Calculated properties

We ran one-shot HSE06 on r2SCAN+rVV10 orbitals and geometries on a substrate-free Hf₀.₅Zr₀.₅O₂ film 6 cation layers thick, cut parallel to the (001) plane of the monoclinic P21/c crystal (alternating Hf/Zr layers, coverage of 2 HF per 27 Å² surface cell on each side) (remark: not checked against measurements; sensitive to the arrangement of H; the k-mesh can miss a band edge) and found that its electron affinity (from the bulk band edge, face with the lower vacuum level) is 2.66 eV. We ran r2SCAN+rVV10 on a freestanding (011)-oriented ZrO₂ thin film 8 cation layers thick, cut from the ferroelectric orthorhombic Pca2_1 phase (polar direction c, 3 O → 2 N exchanges at a density of 1 per 38 Å² on each side) (remark: not checked against measurements; the k-mesh can miss a band edge) and found that its electron affinity (polarization's positive face) is 2.49 eV. We ran one-shot HSE06 on r2SCAN+rVV10 orbitals and geometries on a free-standing (101)-oriented anatase TiO₂ film (I41/amd, 6 cation layers thick) (2×1 cell, bare, doped with 1 N for O and 1 F for O per 39 Å² cell, dopants in the middle layers) (remark: not checked against measurements; one-shot gaps come out too wide in this compound; the k-mesh can miss a band edge) and found that its electron affinity (mean of both faces) is 4.22 eV and its computed band gap (counting any surface states) is 3.74 eV. We ran r2SCAN+rVV10 on a free-standing SnO₂(100) thin film (rutile, P42/mnm, 6 cation layers) (2×1 cell, 2 × (O → 2 F) on each face, 30 Å² cell) (remark: not checked against measurements; the k-mesh can miss a band edge) and found that its electron affinity (from the bulk band edge, mean of both faces) is 8.03 eV. When a freestanding (111)-oriented HfO₂ thin film 5 cation layers thick, cut from the ferroelectric orthorhombic Pca2_1 phase (polar axis [001], (1×2) surface cell of 90 Å² with 3 × (OH⁻ adsorbed on the P+ surface, H⁺ on the P− surface)) is calculated with one-shot HSE06 on r2SCAN+rVV10 orbitals and geometries (remark: not checked against measurements; sensitive to the arrangement of H; the k-mesh can miss a band edge), the electron affinity (polarization's positive face) is 1.95 eV. When a free-standing (10-10) film of 8 cation layers cut from hexagonal (P-3m1) La2O3 (indexed on a 3.9 × 3.9 × 6.1 Å cell, bare) is calculated with r2SCAN+rVV10 (remark: not checked against measurements; the k-mesh can miss a band edge), the electron affinity (from the bulk band edge, face with the higher vacuum level) is 1.44 eV and the electron affinity (from the bulk band edge, face with the lower vacuum level) is 1.40 eV. When a free-standing (-111) film of 6 cation layers cut from monoclinic (P21/c) HfO2 (bare, doped with 1 Ca for Hf and 1 O vacancy per 44 Å² cell, dopants in the second cation layer) is calculated with r2SCAN+rVV10 (remark: not checked against measurements; includes a move of the O vacancy to the surface; the k-mesh can miss a band edge), the electron affinity (face near the dopants) is 2.07 eV. When a free-standing TiO₂(110) thin film (rutile, P42/mnm, 6 cation layers) (2×1 in-plane supercell, bare slab, 2 La replacing Ti plus 1 O vacancy in a 38 Å² cell, dopants in the film's middle layers) is calculated with one-shot HSE06 on r2SCAN+rVV10 orbitals and geometries (remark: not checked against measurements; one-shot gaps come out too wide in this compound; the k-mesh can miss a band edge), the electron affinity (face with the higher vacuum level) is 4.81 eV, the electron affinity (face with the lower vacuum level) is 4.28 eV and the computed band gap (counting any surface states) is 3.78 eV. When a free-standing (101)-oriented anatase TiO₂ film (I41/amd, 6 cation layers thick) (bare 2×1 supercell of 39 Å² with 1 Al substituting for Ti and 1 interstitial H, dopants in the surface cation layer) is calculated with one-shot HSE06 on r2SCAN+rVV10 orbitals and geometries (remark: not checked against measurements; one-shot gaps come out too wide in this compound; the k-mesh can miss a band edge), the electron affinity (face near the dopants) is 3.70 eV, the electron affinity (far face) is 4.27 eV and the computed band gap (counting any surface states) is 4.13 eV. We ran one-shot HSE06 on r2SCAN+rVV10 orbitals and geometries on a free-standing (100) GaN slab (bct, P42/mnm) comprising 6 cation layers (indexed with a = 5.5 Å, b = 5.5 Å, c = 3.2 Å, (2×1) slab, each surface with 4 adsorbed H₂O per 35 Å²) (remark: not checked against measurements; sensitive to the arrangement of H; the k-mesh can miss a band edge) and found that its electron affinity (from the bulk band edge, mean of both faces) is 1.81 eV. When a free-standing (101)-oriented anatase TiO₂ film (I41/amd, 6 cation layers thick) (2×1 cell, bare, 1 Hf_Ti per 39 Å² cell, dopants in the outermost cation layer) is calculated with one-shot HSE06 on r2SCAN+rVV10 orbitals and geometries (remark: not checked against measurements; one-shot gaps come out too wide in this compound; the k-mesh can miss a band edge), the electron affinity (face near the dopants) is 4.42 eV, the electron affinity (far face) is 4.27 eV and the computed band gap (counting any surface states) is 4.13 eV.